Calculated properties

According to rev-vdW-DF2, the reaction Si3H8* → SiH3SiH2SiH2* + H* on Ru/Si-terminated CsCl-type RuSi(110) precovered with 12.3 O per nm² (0.97 nm² cell) (remark: this method missed its lab check on clean surfaces' barriers; the surface itself rearranges; an adsorbed state may be short-lived; the layer rearranges into a lower form than its reference; the layer has a lower arrangement that the search missed; counts from the reactant's rearranged layer; the search may have missed a lower arrangement of the layer; may include a further rebuilding of the surface) has a reverse activation barrier from the separately adsorbed products of 0.65 eV.
According to RPBE//rev-vdW-DF2, the decomposition of *CC(O)O to *CO2 and *C on O-modified Ru(10-15) (O adatom coverage 14.8 nm⁻²) (in-plane cell area 1.35 nm²) (remark: the surface itself rearranges; the layer rearranges into a higher form than its reference, and a lower one may exist; the search may have missed a lower arrangement of the layer) has a reverse activation barrier from the separately adsorbed products of 2.15 eV.
According to optB88-vdW//rev-vdW-DF2, the reaction SiF4* → SiF3* + F* on Si-terminated tetragonal WSi2(112) precovered with 14.5 Si per nm² (1.24 nm² cell) (remark: the same calculation in rev-vdW-DF2 missed its lab check on clean surfaces' barriers; the surface itself rearranges; an adsorbed state may be short-lived; the barrier may be far too high, as the path may not begin at the reactant's lowest pose; the search may have missed a lower arrangement of the layer; DFT didn't follow the whole path) has a reverse activation barrier from the separately adsorbed products of 1.84 eV.
At the optB88-vdW//rev-vdW-DF2 level, the elementary step SiH3CH3* → SiH2CH3* + H* on NbSi2(10-12) (Si termination) with N(CH3)2 pre-adsorbed at 3.9 per nm² (in-plane cell area 1.53 nm²) (remark: the same calculation in rev-vdW-DF2 missed its lab check on clean surfaces' barriers; the surface itself rearranges; the layer rearranges into a higher form than its reference, and a lower one may exist) shows a reverse activation barrier from the separately adsorbed products of 0.86 eV.
At the RPBE//rev-vdW-DF2 level, the surface reaction HCOOH_ads → HCOO_ads + H_ads on Ir(111) with 2.9 × 10¹⁴ cm⁻² of preadsorbed CH2CHCH2 (in-plane cell area 1.03 nm²) shows a reverse activation barrier from the separately adsorbed products of 0.50 eV and an energy of the transition state less that on the clean surface, both relative to the gas of 0.19 eV.
According to rev-vdW-DF2, the reaction SiH3CH3* → SiH2CH3* + H* on Si-terminated CoSi2(111) precovered with 2.7 Me-amd per nm² (1.49 nm² cell, Me-amd: N,N'-dimethylacetamidinate) (remark: this method missed its lab check on clean surfaces' barriers; an adsorbed state may be short-lived; the layer rearranges into a lower form than its reference; the layer has a lower arrangement that the search missed; counts from the reactant's rearranged layer; the top may be too high, as its layer is in a higher form than the reactant's) has a reverse activation barrier from the separately adsorbed products of 1.66 eV.
According to RPBE//rev-vdW-DF2, the reaction Si3H8* + Br* → SiH3SiH2SiH2* + HBr* on Si-terminated tetragonal MoSi2(112) precovered with 6.5 Br per nm² (1.24 nm² cell) (remark: the surface itself rearranges; the layer rearranges into a higher form than its reference, and a lower one may exist; the layer has a lower arrangement that the search missed; the barrier may be too high, as the path starts above the reactants' lowest state) has a reverse activation barrier from the separately adsorbed products of 1.95 eV.
At the r²SCAN+rVV10//rev-vdW-DF2 level, AlH(CH3)2* dissociation to AlH(CH3)* + CH3* on Sc-precovered Al3Sc(111) (Al/Sc termination, 10.3 Sc adatoms nm⁻²) (in-plane cell area 1.16 nm²) (remark: the same calculation in rev-vdW-DF2 missed its lab check on clean surfaces' barriers; may include the slab's own magnetism; an adsorbed state may be short-lived; the program warned about an electronic state; further bonds break past the saddle) shows a reverse activation barrier from the separately adsorbed products of 0.51 eV.
According to optB88-vdW//rev-vdW-DF2, the surface reaction N2O_ads → NO_ads + N_ads on Mo(110) with 8.9 × 10¹⁴ cm⁻² of preadsorbed Cl (in-plane cell area 1.12 nm²) (remark: the same calculation in rev-vdW-DF2 missed its lab check on clean surfaces' barriers; the layer rearranges into a higher form than its reference, and a lower one may exist) has a reverse activation barrier from the separately adsorbed products of 1.97 eV and an energy of the transition state relative to the gas-phase reactant of -0.58 eV.
At the optB88-vdW//rev-vdW-DF2 level, the reaction SiH2Cl2* → SiHCl2* + H* on Si-terminated C54-TiSi2(111) precovered with 1.7 C6H6 per nm² (1.82 nm² cell) (remark: the same calculation in rev-vdW-DF2 missed its lab check on clean surfaces' barriers) shows a reverse activation barrier from the separately adsorbed products of 0.59 eV and an energy of the transition state relative to the gas-phase reactant of -0.66 eV.
At the RPBE//rev-vdW-DF2 level, the surface reaction SiH2Cl2* → SiH2Cl* + Cl* over PtSi(011), Si-terminated, axes b < a < c, with a preadsorbed Pt density of 17.7 per nm² (in-plane cell area 1.58 nm²) (remark: an adsorbed state may be short-lived; the path may rise further; only an estimate, as no saddle converged; further bonds break past the saddle) shows a reverse activation barrier from the separately adsorbed products of 0.85 eV.
At the rev-vdW-DF2 level, the reaction Si3H8* → SiH3SiH2* + SiH3* on Co/Si-terminated CoSi(100) precovered with 3.4 CO per nm² (1.17 nm² cell) (remark: this method missed its lab check on clean surfaces' barriers; the barrier may be too low, as DFT didn't follow the whole path) shows a reverse activation barrier from the separately adsorbed products of 2.16 eV, an energy of the transition state relative to the gas-phase reactant of -1.85 eV and an energy of the transition state less that on the clean surface, both relative to the gas of 1.22 eV.